First-principles data

1. aqueous-phase scission of the silicon–nitrogen bond in Si(OH)₃-NHCH₃ (a molecular model for SiCN) by the F⁻ ion, 3 additional explicit H₂O, etchant at 1 mol L⁻¹, associative reaction path: DLPNO-CCSD(T)/CBS//B3LYP-D4 plus ωB97M-V/SMD solvation (remark: this method missed its lab check; the change with temperature is unreliable; ωB97M-V's Si-N barriers are far below those from measured etch rates) log10 of the Eyring rate per bond in s⁻¹ (80 °C, 1 mol/L of etchant) 4.8
2. surface-hydroxylated (0001) α-Al₂O₃ (areal density of bridging OH = 15.3 nm⁻²), O atom (bonded to C and Sn; accepting an H bond from O; one of 4 alike) of intact adsorbed Sn(OMe)4, surface coverage 0.73 nm⁻²: PBEsol ΔSCF on r2SCAN+rVV10 geometries (remark: not checked against measurements) core-level O 1s binding-energy shift (relative to O bonded to C and Sn in gaseous Sn(OMe)4) -1.68 eV
3. CaSi₂ (space group R-3m, #166), silicon vacancy defect, Wyckoff 6c site of Si, shortest interatomic distance 2.43 Å (to Si): PBEsol + defect scattering theory (remark: not checked against measurements) residual resistivity in the dilute limit (averaged over directions) 42.1 μΩ cm per at.%
4. F in place of one Zr atom 1.1 Å below the Si-terminated ZrSi2(021) surface, axes c < a < b, F relaxes off the site: r2SCAN+rVV10 on rescaled rev-vdW-DF2 geometries (remark: the same calculation in rev-vdW-DF2 missed its lab check on pure metals; metastable, as the impurity lies over 1 eV lower away from the site) substitution energy (F taken from gaseous HF minus ½ H2, Zr returned to solid Zr) 4.45 eV, segregation energy (from the like site 4.6 Å deep, negative if this site is favored) -0.36 eV
5. excess Mo atom in non-crystalline Si₂N₂O, total charge +1, sample mean over the set of cells: HSE06 on r2SCAN geometries (remark: not checked against measurements; a learned potential made the glass; the guest binds to a flaw of the glass in some cells; an electronic state is unsure) barrier to migrate 10 Å from its lowest site 3.20 eV
6. reaction in which H₂O₂ in water oxidizes the gallium–arsenic bond of the GaAs model cluster Ga(OH)₂(H₂O)-AsH₂, +2 explicit H₂O, c(etchant) = 1 mol/L, stepwise oxidation, alternative to the most favorable path found: PBE0-D3(BJ)/SMD//B3LYP-D4 (remark: this method missed its lab check; the metal has fewer neighbors than in many solids, so may react far more easily than its film; the metal may hold too few waters; ωB97M-V's barriers on metals are below measured ones) Gibbs energy barrier at 25 °C (largest rise from the reactants or any minimum reached first) 91.1 kJ/mol
7. the aqueous oxidation of the Si-C bond of Si(OH)3-CH3 (a cluster model of a low-k organosilicate) by H2O2 with F⁻, 3 further explicit waters, etchant at 1 mol/L, its parts already together, multistep oxidation: ωB97M-V/C-PCM//B3LYP-D4 (remark: this method missed its lab check; the change with temperature is unreliable; probably too high, as this functional overestimates saddles with a long O-O bond) log10 of the Eyring rate per bond in s⁻¹ (80 °C, 1 mol/L of preassociated etchant) -11.7
8. β-Si₃N₄(0001) surface with OH and NH densities of 6.0 and 6.0 nm⁻², respectively, reaction O-H* + Hf(MeCp)2Me2 → O-Hf(MeCp)2Me* + CH4 (Hf(MeCp)2Me2 = dimethylbis(methylcyclopentadienyl)hafnium), supercell area of 1.50 nm²: r2SCAN+rVV10 (remark: the slab has a lower form) Bader charge of the reacting O atom at the transition state -1.53 e, Bader charge of the reacting H atom at the transition state 0.45 e, Bader charge of the reacting Hf atom at the transition state 2.17 e, Bader charge of the reacting C atom at the transition state -0.49 e
9. cubic GaAs, defect pair of a germanium-on-gallium substitution and a gallium vacancy defect, lowest-energy structure on the migration pathway: hybrid DFT (HSE06) (remark: the same calculation in r2SCAN missed its lab check) relaxation volume (charge -2, Fermi level at the valence band top) -15.3 Å³, relaxation volume (charge -2, Fermi level at the conduction band bottom) -52.8 Å³
10. HfZrO₄ (space group Pc, #7), defect pair of an aluminum-on-hafnium substitution and an aluminum-on-hafnium substitution, polar orthorhombic phase, Hf and Zr in alternate (001) planes, charge -2, atom: O with 1 Al at 1.85 Å and 2 Zr at 2.01 to 2.15 Å, 1.9 Å from the defect: r2SCAN ΔSCF (remark: such values missed their lab check) core-level O 1s binding-energy shift (relative to the same site in the perfect crystal) -1.11 eV, core-level O 1s binding-energy shift (relative to the mean over O's sites in the perfect crystal) -0.88 eV, initial-state part of the O 1s shift (relative to the same site in the perfect crystal) -1.22 eV, final-state (screening) part of the O 1s shift (relative to the same site in the perfect crystal) 0.11 eV
11. α-AlF₃(01-12) at its fivefold-coordinated site, ligand transfer F* + SiHCl(CH3)2 → Cl* + SiHF(CH3)2, which hands Cl to a top Al atom (originally bonded to 5 F), cell area 1.92 nm²: ωB97M-V//r2SCAN+rVV10 (remark: r2SCAN+rVV10 missed its lab check on barriers; the ligand ends on another atom) overall barrier (largest rise from any state to a later one, desorption included) 1.03 eV
12. MoI₂ on Mo(110): rev-vdW-DF2 (remark: a bond is so stretched that an adsorbate may be little more than its pieces; some starts fell apart, so it may be short-lived) shortest bond from adsorbate Mo to surface Mo 2.37 Å, shortest bond from adsorbate I to surface Mo 2.83 Å
13. Al3Lu (space group Pm-3m), 0.2 at.% excess Al: RPBE + dilute-defect thermodynamics (remark: the same calculation in r2SCAN missed its lab check on diffusion in compounds) effective activation energy at 300 °C of diffusion by the Al vacancy, formation plus migration 2.23 eV, effective activation energy at 300 °C of diffusion by the Lu antisite-vacancy pair, formation plus migration 5.56 eV, effective activation energy at 300 °C of diffusion by the Al interstitial, formation plus migration 1.40 eV
14. (100) surface of β-ZrF₄, reaction Zr* + 4 F* + 2 Sn(acac)2(g) → Zr vacancy + ZrF2(acac)2(g) + 2 SnF(acac)(g) at a top Zr atom (originally bonded to 6 F), cell area 1.54 nm²: ωB97M-V//r2SCAN+rVV10 (remark: r2SCAN+rVV10 missed its lab check on which materials etch) overall reaction energy per atom removed 2.59 eV
15. YSi (space group Cmcm, #63), carbon at an interstitial site: DFT (r2SCAN) (remark: not checked against measurements) formation energy relative to that of C's most stable site (extreme Y-rich limit, where a native defect costs no energy) 0.86 eV, formation energy relative to that of C's most stable site (extreme Si-rich limit, where a native defect costs no energy) 0.00 eV, formation energy relative to that of C's most stable site (chemical potentials midway between their two extremes) 0.00 eV
16. In-Ga-Zn oxide (amorphous, 1:3:2 metal atomic ratio), O atom (bonded to 2 Ga and 1 Zn at 1.87 to 1.94 Å), defect-free quenched configuration #2: HSE06 on r2SCAN geometries (remark: such values missed their lab check; a learned potential made the glass) quadrupole coupling C_Q of ¹⁷O 5.58 MHz
17. Re(0001) with its terrace covered by 1.0 O per nm², etch step *ReO2 + *O → ReO3(g) (the Re is an adatom, and takes O from the terrace), cell area 1.05 nm²: rev-vdW-DF2//r2SCAN+rVV10 (remark: not checked against measurements; a higher saddle may lie on the way) activation barrier 1.20 eV, reverse barrier (from the adsorbed products) 0.50 eV
18. gas-phase dissociative electron attachment e⁻ + Ir(iPr-amd)(CO) → Ir(CO)⁻ + iPr-amd, iPr-amd: N,N'-diisopropylacetamidinato: B2GP-PLYP-D3(BJ)//ωB97X-D3(BJ) (remark: not checked against measurements) thermochemical threshold energy at 0 K 2.48 eV
19. B-doped tetragonal (P42/nmc) HfO₂ with B on 6.25% of cation sites and compensating vacancies on 1.56% of O sites, zero external stress, random alloy modelled by one Hf₃₀B₂O₆₃ SQS: DFT (PBEsol) (remark: the same calculation in r2SCAN+rVV10 missed its lab check; the tetragonal cell is distorted, and is tetragonal only on average) energy relative to the polar Pca21 phase 15.1 meV per formula unit
20. non-crystalline In-Ga oxide of metal composition In:Ga = 1:1, O atom (bonded to 2 In and 1 Ga; to 2 In and 2 Ga without the defect; 3.63 Å from the defect) at interstitial H (charge +1; as a hydroxyl; nearest metals Ga at 2.5 Å, Ga at 2.7 Å, In at 2.7 Å, In at 2.7 Å and Ga at 2.8 Å): LAK on r2SCAN geometries (remark: such values missed their lab check; a learned potential made the glass) quadrupole coupling C_Q of ¹⁷O -3.24 MHz
21. NiBr₂ (space group R-3m, #166): RPBE//rev-vdW-DF2 (remark: open d shells are described poorly without a U; only collinear orders in a small cell were searched) net magnetic moment per formula unit 0.00 μB, largest atomic moment 1.40 μB [measured: ordered moment 2 μB (CdCl2 type, for Ni)]
22. amorphous SiBCN with 8 at.% H (Si₂₈B₂₄N₅₄C₈H₁₀ model), one HF molecule, migration bottleneck in a single cell, within a ring of 5 Si, 4 B, 1 C and 8 N, nearest atom of the unperturbed glass 1.73 Å from the center, F–H the shortest contact at 1.79 Å: transition-state theory on r2SCAN+rVV10 (remark: not checked against measurements; the glass is a bond-switching model; for the intact gas, which may also react with the glass; uncertain by an order of magnitude or more; a real film may be far more permeable) log10 of the permeability in mol/(m s Pa) (that cell's, dilute gas, 200 °C) -12.9, log10 of the permeability in mol/(m s Pa) (that cell's, dilute gas, 400 °C) -13.4
23. anatase-type TiO₂ containing 1 oxygen vacancy and 2 Ti-site Al for every 16 formula units, one quasirandom arrangement, vanishing stress tensor, sp. gr. P1, ideal anatase crystal axes labeled so that a ≤ b: DFT-LDA (remark: the same calculation in r2SCAN+rVV10 missed its lab check) soft-mode frequency along a 286 cm-1, soft-mode frequency along b 461 cm-1, soft-mode frequency along c 358 cm-1, soft-mode share of the ionic permittivity along a 0.09, soft-mode share of the ionic permittivity along b 0.07, soft-mode share of the ionic permittivity along c 0.37
24. CH₃C(CH₂)NC* → CH₃C(CH)NC* + H* on Ni(111): harmonic transition-state theory on RPBE//rev-vdW-DF2 log10 of the forward rate constant in s⁻¹ (200 °C) 11.0, log10 of the forward rate constant in s⁻¹ (300 °C) 11.5, log10 of the forward rate constant in s⁻¹ (400 °C) 11.9, log10 of the backward rate constant in s⁻¹ (300 °C, per site at unit coverages) 7.9